| formula | space group | system | method | result |
|---|---|---|---|---|
| NaMnO2 | Cmc2_1 | double counting: following, kelvin: 600 | PBEsol+DMFT at 600 K, paramagnetic | largest long-lived local moment of the paramagnet along a single axis from dynamical mean-field theory 3.9 Bohr magnetons; highest DMFT-calculated instantaneous local moment along the quantization axis 3.98 Bohr magnetons |
| CsMnCl3 | P63/mmc | double counting: following, kelvin: 600 | PBEsol+DMFT at 600 K, paramagnetic | largest long-lived local moment of the paramagnet along a single axis from dynamical mean-field theory 4.8 Bohr magnetons |
| Li2NiAlO4 | P-1 | double counting: fixed, kelvin: 600 | PBEsol+DMFT at 600 K with a fixed double counting, paramagnetic | largest long-lived local moment of the paramagnet along a single axis from dynamical mean-field theory 1.0 Bohr magnetons; highest DMFT-calculated instantaneous local moment along the quantization axis 1.34 Bohr magnetons |
| CoB2O4 | C2/c | kelvin: 600 | PBEsol+DMFT at 600 K, paramagnetic | largest long-lived local moment of the paramagnet along a single axis from dynamical mean-field theory 2.9 Bohr magnetons; highest DMFT-calculated instantaneous local moment along the quantization axis 2.91 Bohr magnetons |
| Li2MnCl4 | Imma | double counting: following, kelvin: 600 | PBEsol+DMFT at 600 K, paramagnetic | largest long-lived local moment of the paramagnet along a single axis from dynamical mean-field theory 4.9 Bohr magnetons |
| LiMnRuBr6 | R3 | - | PBEsol+DMFT at 600 K, paramagnetic | largest long-lived local moment of the paramagnet along a single axis from dynamical mean-field theory 4.8 Bohr magnetons; paramagnetic bandgap Eg calculated with DMFT 0.5 eV |
| SrCu2O3 | Cmmm | u: 8.4, double counting: following, kelvin: 600 | PBEsol+DMFT at 600 K with U = 8.4 eV, paramagnetic | largest long-lived local moment of the paramagnet along a single axis from dynamical mean-field theory 0.8 Bohr magnetons; highest DMFT-calculated instantaneous local moment along the quantization axis 0.90 Bohr magnetons |
| Cs2InCrCl6 | Fm-3m | double counting: following, kelvin: 600 | PBEsol+DMFT at 600 K, paramagnetic | largest long-lived local moment of the paramagnet along a single axis from dynamical mean-field theory 3.3 Bohr magnetons |